Formula; Space group; Case; Functional; Remark; Result; experiment
gold silver oxide (AuAgO2); Pmna, No. 53; -; PBEsol; doubtful: the gap is so narrow that the bands may be crossed or inverted; calculated band gap 0.03 eV; -
Al4As4Ga2NP; Cm, No. 8; -; DSH; -; calculated band gap 1.15 eV; -
lanthanum copper oxide (LaCuO2); Pmma, No. 51; -; LDA; -; calculated smallest direct gap 0.735 eV; -
gamma-GeMg2O4; -; biaxially strained by +1% in the (001) plane; DD-r²SCANH; -; calculated smallest direct gap 6.949 eV; GeMg2O4 (spinel, Fd-3m): optical gap 5.1 eV (film, spectroscopic ellipsometry)
Al4As4GaSb; I-4m2, No. 119; -; PBEsol; -; mean electron mass 0.11 electron masses; -
F6Na2Te; P-31m, No. 162; -; r²SCAN; -; lowest optical phonon at the zone centre (negative if imaginary) -80.45 cm⁻¹; -
magnesium tantalum oxide (Mg3Ta2O8); R-3m, No. 166; -; BLYP; -; "mean electronic relative permittivity 3.341; long-wavelength refractive index (mean over directions) 1.828; birefringence (extraordinary less ordinary index) 0.031"; -
cobalt silicide (Co2Si); P-62m, No. 189; -; HSE06; -; lowest optical phonon at the zone centre (negative if imaginary) 97.00 cm⁻¹; -